According to PBEsol ΔSCF on r2SCAN+rVV10 geometries, a surface Rh atom (bonded to 9 Rh, and to N and Si of the adsorbate; 0.1 Å above the adsorbate-free surface's top heavy atom) beside reacted SiH2(NMe2)2 (split into C4H12N2Si (on Rh) and 2 × H (on Rh)) on adsorbate-free Rh(111) (coverage 1.01 per nm²) (remark: its lab check passed, but had no case like this; other products may be lower) has a core-level Rh 3d5/2 binding energy (from the Fermi level, calibrated to one measured line) of 307.17 eV and a core-level Rh 3d5/2 binding-energy shift (relative to the substrate's own line) of -0.05 eV.